Formula & Symmetry & Case & Method & Result \\
\hline
TaRhCo & P63/mmc & +3% biaxial strain in the (0001) plane & WC & electronic density of states near the Fermi level (within about 0.2 eV) 1.006 states/eV per atom \\
MgHgBeS3 & Imm2 & - & PBEsol & lowest zone-center optical phonon frequency (negative if imaginary) 37.60 cm-1 \\
IrO2 & P42/mnm & -1% uniaxial strain along [110] & mBEEF & electronic density of states near the Fermi level (within about 0.2 eV) 0.474 states/eV per atom; E_strained − E_unstrained 1.829 meV atom⁻¹; tension-positive uniaxial stress -4.923 GPa \\
Mg2BeTe3 & Cc & - & PBEsol & enthalpy of formation -0.6 eV/atom \\